PBEsol run on ordered Ge0.25Si0.75O2 (Cmmm) finished: V/N = 8 Å³ per atom
PET-OMat-S (machine-learned potential) run on AgInS2 (11-20) (R-3m), 5.7 Å thick finished: specific surface energy = 0.6 J/m²